Simulation summary

[DFT-r2SCAN] Hf2NbWO8 (P1), superlattice, 1/1 stacking (remark: doubtful: it includes the strain energy of another functional's geometry): formation energy = -3.0 eV per atom
[DFT-PBE] PdPtGeSi (Pm), superlattice, 1/1 stacking: volume = 16 Å³ per atom
[DFT-PBE] RbLiSe2 (P6_3/mmc): mean electron effective mass = 0.65 electron masses
[DFT-PBEsol] Co2Ni2GeSi3 (Pm): volume = 12 Å³ per atom
[PBE+D3(BJ)] ZrSe2 (P-3m1): volume = 24 Å³ per atom
[rev-vdW-DF2] GeBiSbSe4, sheet, two layers, parallel, Se over a deeper Se: lattice constant a = 4.045 Å, mean distance to the nearest neighbour = 2.808 Å, height between the outermost atoms = 23.74 Å, spacing of the two layers' centres = 13.19 Å
[PBE+D2] BN, sheet: formation energy = -1.2 eV per atom
[GW (G₀W₀@PBE)] wurtzite AlAs (P6_3mc): calculated band gap = 2.4 eV [lab value: AlAs (F-43m): band gap = 2.17 eV (indirect, approximate)]
[rev-vdW-DF2] GeSb2Se4, sheet, two layers, parallel, Se over Se: binding energy of the two layers = 0.207 J/m²
[PBE+D3] AuInSe2, sheet, two layers, turned 180°, Au over Se (remark: doubtful): work function = 4.2 eV
[DFT-PBEsol] NiPtAg2Cu4 (P4/mmm), superlattice, 2/2 stacking: density of states within about 0.4 eV of the Fermi level = 0.419 states/eV per atom
[DFT-PBE] BaSrZrSnO6 (P4/mmm), 2 + 2 superlattice (remark: doubtful: it includes the strain energy of another functional's geometry): formation energy = -2.6 eV per atom
[AM05] Nb2PSbS2 (Cm) (remark: doubtful: the average over energy may be far from the value at the Fermi level itself, and can even change the other way): density of states within about 0.4 eV of the Fermi level = 0.413 states/eV per atom
[DFT (LDA)] PtSSe, sheet, bilayer, 0° twist, Se atop Se (remark: doubtful): ionization potential = 5.9 eV
[r2SCAN+rVV10] MnCoNi (I4mm) (remark: doubtful: it includes the strain energy of another functional's geometry): formation energy = 0.3 eV per atom
[PBE+D3(BJ)] Ta2SiS2, sheet, bilayer, one layer rotated by 180°, S directly above S: work function = 5.1 eV
[DFT-PBE] CdHgZnS3 (P3m1): formation energy = -0.5 eV per atom
[RPBE] NiCuAl (P3m1): density of states within about 0.4 eV of the Fermi level = 0.584 states/eV per atom
[DFT-PBEsol] MnNi3Zn4 (P4/mmm): density = 8.637 g/cm³, mean distance to the nearest neighbour = 2.494 Å, lattice constant a = 2.688 Å, lattice constant c = 13.11 Å, mean distance from Zn to its 8 nearest neighbours = 2.510 Å
[AM05] Nb2TiCN2 (Pm): density of states within about 0.4 eV of the Fermi level = 0.462 states/eV per atom
[HSE03] GeBiSbS4, sheet, 2L, θ = 180°, S atop Ge (remark: doubtful: the step to a band edge, which was taken from another method's bands, may not hold here): calculated band gap = 0.0 eV
[PBE+D3(BJ)] Sc2SeTe2, sheet, bilayer, parallel stacking, Te over Se: binding energy of the two layers = 0.272 J/m²
[LDA (VWN)] PdNiGeSi (Pmm2): density of states within about 0.4 eV of the Fermi level = 0.316 states/eV per atom
[PBE+D3(BJ)] CaMgCd2Cl8 (P2/m), 1 + 1 superlattice: formation energy = -1.7 eV per atom